{"formula": "CsI₂", "sg": "C2/m", "xc": "HSE06", "calculated direct band gap [eV]": 2.631}
{"formula": "Mg3BN3", "sg": "P4/mmm", "case": "at 15 GPa", "xc": "r2SCAN", "calculated band gap [eV]": 0.57}
{"formula": "In₂AlBAs₄", "sg": "Amm2", "case": "+2.25% biaxial strain in the (001) plane", "xc": "r2SCAN+rVV10", "atomic volume [Å3/atom]": 23.3}
{"formula": "LuCuO₂", "sg": "P6₃/mmc", "xc": "PBEsol", "remark": "doubtful", "c-axis lattice thermal conductivity at 300 K [W/mK]": 14.81}
{"formula": "TiV₂Mo", "sg": "Fm3̄m", "xc": "PET-OMat-S (machine-learned potential)", "formation enthalpy [eV atom⁻¹]": -0.01}
{"formula": "SrHOI", "sg": "P6₃mc", "case": "-3% biaxial strain in the (0001) plane", "xc": "r2SCAN+D4", "energy relative to the unstrained structure [meV per atom]": 11.05, "average in-plane normal stress (+ tensile, − compressive) [GPa]": -2.743}
{"formula": "Zr₃Ga", "sg": "P6₃/mmc", "xc": "HSE06", "bulk modulus B0 [GPa]": 104}
{"formula": "Ga₅Al₃N₇Sb", "sg": "P3m1", "xc": "MACE-MPA-0 (machine-learned potential)", "atomic volume [Å3/atom]": 12.9}
{"formula": "Mg₂SiSe₄", "sg": "I4̄2m", "xc": "HSE06", "calculated band gap [eV]": 3.71}
{"formula": "SiF₄", "sg": "I4̄3m", "xc": "HSE06+D3", "remark": "doubtful: two programs disagree under rVV10", "lattice constant a [Å]": 5.424, "observed": "a = 5.41 Å (128 K)"}
{"formula": "SrRhNiGa2", "sg": "I-4m2", "xc": "PBEsol", "ρ(300 K) [micro-ohm cm]": 18.8}
{"formula": "YAuSTe", "sg": "R3̄m", "xc": "PBEsol", "orientationally averaged effective hole mass (harmonic average) [m_e]": 0.759, "arithmetic mean of the Voigt and Reuss shear moduli [GPa]": 13.48, "Young's modulus (Voigt–Reuss–Hill average) [GPa]": 38.03, "elastic stiffness constant C11 [GPa]": 93.79, "elastic stiffness constant C12 [GPa]": 70.98}
{"formula": "HfNiPtPd", "sg": "Pmmm", "case": "on the lattice of HfRhPtPd", "xc": "LDA", "magnetic moment per atom [Bohr magnetons per atom]": 0.00}
{"formula": "ScNi3Al4", "sg": "Im-3m", "xc": "vdW-DF-C09", "remark": "doubtful: it includes the strain energy of another functional's geometry", "energy of mixing ΔE_mix (reference states: ScAl and NiAl, both in space group Pm3̄m) [meV per atom]": 299.7}
{"formula": "Sc2ZrPdPt2", "sg": "C2/c", "xc": "r2SCAN", "atomic volume [Å3/atom]": 18.7}
{"formula": "MgAg2GeO4", "sg": "I-4", "xc": "HISS", "CBM effective mass [m_e]": 0.37}